DFT results

formula; space group; method; result
tetragonal RhMnHf2; #123; DFT (r2SCAN); "average QTAIM atomic volume of Hf 13.7 Å^3; average QTAIM atomic volume of Mn 16.6 Å^3; average QTAIM atomic volume of Rh 21.6 Å^3"
trigonal Mg2LaN2; #164; DFT (r2SCAN); "average QTAIM atomic volume of La 22.0 Å^3; average QTAIM atomic volume of Mg 5.2 Å^3; average QTAIM atomic volume of N 19.4 Å^3"